Computed values

transition state of the gas-phase silylation TaH3Cp2 + SiH4 → TaH3(SiH3)Cp + CpH, singlet-state reaction; ωB97X-D3(BJ); length of the breaking Ta–C bond: 2.29 angstrom; Mayer bond order of the breaking Ta–C bond: 2.05; length of the breaking H–Si bond: 2.74 angstrom; Mayer bond order of the breaking H–Si bond: 0.02; length of the forming Ta–Si bond: 2.76 angstrom; Mayer bond order of the forming Ta-Si bond: 0.48